First-principles data

loss of one H atom from adsorbed CH2NH2 to the surface, forming CHNH2* and H*, on Si-terminated Mo3Si(110); RPBE//rev-vdW-DF2 (remark: not checked against measurements); surface reaction energy ΔE, each adsorbate in its own cell 0.66 eV
dissociation of adsorbed PF into adsorbed F and P on the Ni-terminated δ-Ni2Si(100) surface (lattice parameters b < a < c); rev-vdW-DF2 (remark: not checked against measurements; the surface itself rearranges); surface reaction energy ΔE, each adsorbate in its own cell -0.55 eV
PdAl (P213), off-center O on Pd's site; RPBE + defect scattering theory (remark: not checked against measurements); specific residual resistivity (dilute limit) 50.1 μΩ cm per at.%
surface-hydroxylated m-HfO2(-111) (2.3 OH_t and 2.3 OH_br per nm²), C atom (in C3H9HfNO; bonded to 3 H and N) of the adsorbed product of the step (O)2Hf(NEtMe)2* + H2O → (O)2Hf(NEtMe)(OH)* + HNEtMe (earlier: Hf(NEtMe)4 binds at O-H and loses NEtMe as HNEtMe, then the grafted group loses NEtMe as HNEtMe to another O-H), adsorbed at an areal density of 0.76/nm²; r2SCAN+rVV10 (remark: the product may have lower forms); smallest bonded C–H distance 1.09 Å; d_max(C–H) 1.10 Å; internuclear distance of the carbon-nitrogen bond 1.45 Å; vertical distance above the highest heavy atom of the adsorbate-free surface 3.3 Å
surface reaction CCC_ads → C2_ads + C_ads over Mo(110); r2SCAN+rVV10//rev-vdW-DF2 (remark: the same calculation in rev-vdW-DF2 missed its lab check); transition-state energy relative to the adsorbed reactant 0.92 eV
reaction Ta((CH3)3CN)(N(CH3)2)3* → Ta((CH3)3CN)(N(CH3)2)2* + N(CH3)2* on Al-terminated Al3Ta(110); optB88-vdW//rev-vdW-DF2 (remark: this method puts whole depositions too far uphill); surface reaction energy ΔE, each adsorbate in its own cell -0.63 eV
N dangling bond (backed by three Ga) with added H near the interface of Al2O3 on GaN(0001), depth 1.3 Å in the GaN, N-polar (000-1) face against Al2O3, interface 2; hybrid DFT (HSE06) (remark: one site in one model; a lower structure may be missing; not checked against measurements); ΔE_rxn for passivation at EF = (EC + EV)/2 of GaN (molecular H2 reservoir, negative = exothermic) -2.30 eV
tantalum disilicide (P6222, no. 180), C replacing Si at a stacking fault with (0001) fault plane, one half-crystal displaced by 1/6[2-1-10] relative to the other; PBEsol on r2SCAN geometries (remark: not checked against measurements); ΔE_seg (site adjacent to the fault plane, nearest position, negative = segregation favored) -0.132 eV; minimum segregation energy among sites near the fault, negative if attractive -0.586 eV
AgCsCl3 (I4/mmm, no. 139), cell and coordinates from the r²SCAN meta-GGA; HSE06 + Boltzmann transport with a constant mean free path (remark: not checked against measurements; without dispersion, so weakly bound layers or chains may lie too far apart); transverse orbital magnetoresistance Δρ/ρ at Bλ = 100 T nm (averaged over three axes) 1.6 %; transverse orbital magnetoresistance Δρ/ρ at Bλ = 1000 T nm (averaged over three axes) 55 %; orbital contribution to the longitudinal magnetoresistance at Bλ = 100 T nm, averaged over x, y and z 0.27 %; orbital contribution to the longitudinal magnetoresistance at Bλ = 1000 T nm, averaged over x, y and z 5.0 %
ZrSi (Cmcm), Zr vacancy; LAK + defect scattering theory (remark: not checked against measurements); orientationally averaged specific residual resistivity (dilute limit) 54.6 μΩ cm per at.%
AlMe2(OiPr) adsorbed on β-Si3N4(0001) with 6.0 F and 6.0 NH per nm², coverage 0.67 per nm², reacted: split into AlC4H10OF (with F from the surface, on F) and CH3 (on Si), 1 Al-C bond opened; ωB97M-V//r2SCAN+rVV10 (remark: not checked against measurements; counts from the monomer, though the vapour can be largely dimers; other products may be lower); energy change on reactive adsorption of the gas-phase molecule (negative if exothermic) -1.40 eV
rearranged form of fluorinated β-Ga2O3(010), with terminal F and bridging F, recoil ejection of F from the surface, momentum imparted along the outward normal to the topmost atom, F, held to the surface by 1 F-Ga bond, 1.37 nm² surface cell at 0 K; r2SCAN molecular dynamics (remark: not checked against measurements); estimated outward translational energy of the desorbed F atom after a recoil of 5.731 eV 0.18 eV; estimated outward translational energy of the desorbed F atom after a recoil of 7.527 eV 2.11 eV
hcp titanium, F interstitial (F_i), at the global minimum of its migration energy profile; DFT (PBEsol) (remark: this method missed its lab check); Ω_rel 6.6 Å3
Pd/Si-terminated Fe2P-type Pd2Si(0001) under a thin melt-quenched SiO2 layer, layer of 39 atoms per nm², mean of 2 samples, cut with its top layer 1.75 Å above the next (Pd/Si) layer, termination variant 1, 145 Å² surface cell; DFT (r2SCAN) (remark: not checked against measurements; a learned potential made the layer); k∥-conserving fraction of electron reflection 0.51; proportion of electrons scattered into another band on reflection 0.40
gas-phase abstraction pathway from Al(CH3)2Cl + Cl to Al(CH2)(CH3)Cl + HCl; ωB97M-V//ωB97X-D3(BJ); enthalpy of reaction at 298 K -17.3 kJ mol⁻¹; free enthalpy of reaction ΔrG at 100 °C and 1 bar -25.6 kJ mol⁻¹; free enthalpy of reaction ΔrG at 200 °C and 1 bar -28.4 kJ mol⁻¹; free enthalpy of reaction ΔrG at 300 °C and 1 bar -31.3 kJ mol⁻¹; free enthalpy of reaction ΔrG at 400 °C and 1 bar -34.3 kJ mol⁻¹
amorphous indium gallium zinc oxide with an atomic ratio of In:Ga:Zn = 4:1:1, H atom (neighbours Zn at 1.73 Å (which has 4 O), Ga at 1.74 Å (4 O); nearest O at 2.52 and 2.57 Å) at an O vacancy holding one H (charge -1; as H on metal; the missing O was bonded to 2 In, 1 Ga and 1 Zn; nearest metals Zn at 1.8 Å, In at 1.8 Å, Zn at 2.5 Å, In at 2.7 Å and In at 3.5 Å); LAK on r2SCAN geometries (remark: such values missed their lab check, which had only other elements; a learned potential made the glass; it may ionize in a larger cell; metals trap two of the electrons, and in HSE06 such forms are almost never as stable as charge +1); nuclear quadrupole coupling constant C_Q of ²H 0.053 MHz; EFG asymmetry parameter η 0.33
wurtzite zinc monoxide, complex formed by a vacancy on the Zn sublattice and the H interstitial (V_Zn–H_i), charge -1, Cs symmetry, local vibrational mode: the highest of 5 found about its light atoms, mainly a stretch of O-H; DFT (r2SCAN) (remark: further local modes may be missing); wave number within the harmonic approximation 3481 cm^-1; harmonic LVM frequency ω after D-for-H substitution at the defect 2535 cm^-1; harmonic vibrational frequency with ¹⁸O substituted for ¹⁶O at an O site 0.98 Å from the defect H atom 3470 cm^-1
H-terminated Si(110) (one H per surface Si atom), etch step (*Si)(*SiH)SiF2 → the surface without it + SiF2(g) (SiF2 leaving; once the site has reacted with 1 HF), lateral cell size: 1.25 nm²; HSE06-D3(BJ)//r2SCAN+rVV10 (remark: not checked against measurements); reaction energy (to the adsorbed products, before desorption) 1.63 eV
bare TiN(100), reaction RuO4 → RuO3* + O* at a full inhibitor layer of ethanethiol (bound by EtSH → C2H5S* + ½ H2; 5.0 per nm²), less one molecule per cell,, 1.78 nm² cell; rev-vdW-DF2//r2SCAN+rVV10 (remark: not checked against measurements; its electronic state is in doubt; other bonds change too; the inhibitors move aside, over an unknown barrier); energy of the transition state with respect to the separated reactants -4.40 eV; activation energy from the adsorbed state 1.25 eV; shift of the transition-state energy by the inhibitor, inhibited less uninhibited surface, each at its best site 1.22 eV; reaction energy with the products still adsorbed, referenced to the separated reactants -4.64 eV
a 4-layer stack of MoSe2 in AbA BcB AbA BcB stacking, sites lettered from the bottom, anions in capitals, in an applied vertical field D/ε0, positive upward, atoms held fixed; r2SCAN+rVV10 (remark: not checked against measurements); frozen-ion polarizability normal to the layers per area divided by the vacuum permittivity ε_0 (slope of potential jump vs. field) 22.35 Å
the reaction CHC* → CH* + C* on Si-terminated PtSi(011) (axes b < a < c); optB88-vdW//rev-vdW-DF2 (remark: the same calculation in rev-vdW-DF2 missed its lab check; the surface itself rearranges; only an estimate, as no saddle converged); transition-state energy relative to the adsorbed reactant 2.57 eV
Ti2CN (I41/amd), Ag migration by the interstitial mechanism, an ordered alloy; PBEsol on r2SCAN geometries (remark: not checked against measurements); activation energy for migration in the [100] direction 1.80 eV; Em (3D) 1.84 eV; dissolution energy of Ag at the rate-limiting saddle point (reference: bulk silver) 12.30 eV; energy cost of the true interstitial over the most stable form, where it replaces a host atom on its site 0.97 eV; direct interstitial hopping barrier (no intermediate substitutional configuration) 0.87 eV
product complex of the gas-phase ligand exchange Rh(CH2CHCH2)3 + SiH3N(CH3)2 → Rh(CH2CHCH2)2(N(CH3)2) + SiH3CH2CHCH2, S = 0; ωB97M-V//ωB97X-D3(BJ) (remark: not checked against measurements); enthalpy relative to the separated reactants at 298 K 83.0 kJ mol⁻¹
gas-phase reaction InMe2(OiPr) + NH3 → InMe2(NH2) + iPrOH; ωB97M(2)//PBE0-D3(BJ) (remark: not checked against measurements; the saddle lies below the separated products; the reactants first form a complex; the barrier from the reactants' complex may be much higher); ΔH^‡ at 298 K for one step, referenced to isolated reactants -30.7 kJ mol⁻¹